Simulation summary

Formula	Case	Method	Remark	Result
Fe-substituted polar orthorhombic Hf0.5Zr0.5O2 with Fe on 12.5% of cation sites and 3.12% of the O sites vacant to compensate it	unstressed, disorder represented by a single Hf14Zr14Fe4O62 quasirandom cell	r2SCAN+rVV10	-	average effective coordination number of O 3.3; average first-shell bond length of O 2.111 Å
baddeleyite-type hafnium(IV) oxide	Fe substituting for Hf (Fe_Hf), charge 0, spin 2, about C1 symmetry, nucleus: O with 1 Fe at 2.03 Å and 3 Hf at 2.18 to 2.30 Å, 2.03 Å from the atom with the most spin	HSE06	the ground state is unsure	spin-up minus spin-down p occupation in the atom's PAW sphere -0.032 electrons